Calculated properties

crystal & case & method & remark & energy of the crystal that it was cut from relative to the bulk monoclinic (P21/c) phase [meV per cation] \\
\hline
a free-standing (101) film of 8 cation layers cut from polar orthorhombic (Pca21) ZrO2 & polar axis c, with 1 × (O replaced by 2 F) on each face per 37 Å² cell, faces named by its polarization as cut & PBEsol on r2SCAN+rVV10 geometries & not checked against measurements & 52.3 \\
freestanding HfO2 membrane with (010) faces and 2 cation layers, derived from the antipolar orthorhombic Pbca polymorph & indices defined for lattice constants 10.0, 5.2, 5.0 Å, nothing adsorbed & PBEsol on r2SCAN+rVV10 geometries & not checked against measurements & 42.3 \\